{"compound": "bare ruthenium (0001) substrate", "system": "band of the C-H stretch of CH2 bonded to C and three Ru (the higher in wavenumber of 2 such; one mode per cell) at the reacting site before the step Et* + H* → C2H6 (earlier: C2H6 dissociates at a bond to H), 1.0 nm² cell", "method": "DFT-PBEsol", "remark": "not checked against measurements", "infrared intensity (per cell, field normal to the surface) [km/mol]": 0.8}